DFT results

| compound | symmetry | theory | total magnetic moment per atom [μ_B/atom] |
|---|---|---|---|
| orthorhombic tungsten cobalt nickel silicide W₂CoNiSi₂ | #40 | DFT (r2SCAN) | 0.14 |
| orthorhombic Ni(OH)₂ | #31 | r²SCAN+U+rVV10 | 0.00 |
| tetragonal calcium gadolinium aluminum oxide CaGdAlO₄ | #107 | DFT (PBE) | 0.00 |
| trigonal C₇P₂O₃ | #143 | r²SCAN+rVV10 | 0.00 |
| triclinic potassium aluminum tantalum sulfide K₂AlTaS₅ | #2 | r²SCAN+rVV10 | 0.00 |
| monoclinic manganese osmium oxide MnOsO₄ | #14 | r²SCAN+U | 0.51 |
| α-IrSn₄ | - | DFT (PBE) | 0.00 |
| orthorhombic ZrNbCo intermetallic | #70 | DFT (PBE) | 0.00 |